Computed values

rutile MoO2 (P42/mnm), (001) surface, 6.4 Å film | DFT-PBE (remark: doubtful: the cells may differ in a second way, such as a distortion that only some of them made, so their differences needn't come from the stated change) | mean distance to the closest neighbouring atom 1.872 Å | smallest interatomic separation 1.851 Å
wurtzite aluminum nitride(11$\bar{2}$0) surface, 7.8 Å film | DFT-PBEsol | mean distance to the closest neighbouring atom 1.841 Å | film thickness t from the outermost nuclear positions 6.219 Å | smallest interatomic separation 1.792 Å
Ga$_{6}$P$_{3}$Sb$_{2}$As(100) surface (C2), 18.4 Å film | DFT-r2SCAN | mean distance to the closest neighbouring atom 2.418 Å | film thickness t from the outermost nuclear positions 16.98 Å | smallest interatomic separation 2.326 Å
ZnHg$_{2}$Te$_{3}$, thin (010)-oriented layer, about 13 Å thick ({110} on the underlying cubic axes), with Se for the outermost Te | DFT (LDA) | mean distance to the closest neighbouring atom 2.567 Å | vertical height h between the lowest and highest atoms 10.79 Å | distance from a substituted site to the nearest host atom in the film 2.389 Å